Within r²SCAN, InSiS3 in Fdd2 (no spin) is found to have a calculated Eg^dir of 1.56 eV.

Within HSEsol, cubic CsRbSn2Br6 in Fm-3m is found to have a calculated Eg^dir of 0.62 eV, a calculated band-gap energy (incl. SOC) of 0.24 eV, a mass density of 4.05 g/cm³ and a ΔE vs. competing phases of 26 meV per atom.

cubic Li4FeH6 in Im-3m was studied in HSE06, where its calculated Eg^dir equals 4.07 eV.

monoclinic (CNCl)(CCl4) in P21/m was studied in r2SCAN+D4, where its calculated Eg^dir equals 4.71 eV.